DFT results

Within BLYP, PdPtF8 in Imm2 is found to have a formation energy per atom of -1.44 eV atom⁻¹.